Calculated properties

Formula & System & Functional & Remark & Initial-state Zn 1s binding-energy shift (relative to its element's mean in the defect-free film) [eV] & Initial-state Zn 1s binding-energy shift (relative to the same atom without the defect) [eV] \\
\hline
amorphous InGaZnO_x (In/Ga/Zn molar ratio 1/3/2) & Zn atom (bonded to 4 O; 3.13 Å from the defect) at interstitial H (charge -1; as a hydroxyl; nearest metals Ga at 2.4 Å, Ga at 2.4 Å, In at 2.6 Å, In at 2.6 Å and Ga at 3.0 Å) & r2SCAN meta-GGA & not checked against measurements; a learned potential made the glass; it may ionize in a larger cell; metals trap two of the electrons, and in HSE06 such forms are almost never as stable as charge +1; without the cell's charged background, about 0.2 eV higher per unit of positive charge; with the core hole its sign may differ & 0.43 & -0.05 \\
amorphous Ga-Zn oxide (Ga:Zn = 1:5) & Zn atom (bonded to 4 O; 3.97 Å from the defect) at an O vacancy holding two H (charge 0; as two H on metals; the missing O was bonded to 4 Zn; nearest metals Zn at 1.7 Å, Zn at 1.8 Å, Zn at 2.8 Å, Zn at 2.9 Å and Zn at 3.7 Å) & r2SCAN meta-GGA & not checked against measurements; a learned potential made the glass; with the core hole its sign may differ & -0.46 & 0.00 \\
amorphous InGaZnO_x (In/Ga/Zn molar ratio 1/1/2) & Zn atom (bonded to 4 O; 3.95 Å from the defect) at an O vacancy (charge +2; the missing O was bonded to 3 In and 1 Zn; nearest metals In at 2.1 Å, In at 2.2 Å, Zn at 2.4 Å, In at 2.8 Å and Zn at 3.5 Å) & r2SCAN meta-GGA & not checked against measurements; a learned potential made the glass; includes a lasting rearrangement of the glass; without the cell's charged background, about 0.2 eV higher per unit of positive charge; with the core hole its sign may differ & -0.07 & -0.12 \\
low-density a-InGaZnO4 model with ρ = 5.24 g·cm⁻³ & Zn atom (bonded to 3 O; 3.10 Å from the defect) at interstitial H (charge -1; as a hydroxyl; nearest metals Ga at 2.5 Å, In at 2.8 Å, Zn at 3.1 Å, Ga at 3.2 Å and Zn at 5.4 Å) & r2SCAN meta-GGA & not checked against measurements; a learned potential made the glass; it may ionize in a larger cell; metals trap two of the electrons, and in HSE06 such forms are almost never as stable as charge +1; includes a lasting rearrangement of the glass; without the cell's charged background, about 0.2 eV higher per unit of positive charge; with the core hole its sign may differ & 0.12 & -0.67 \\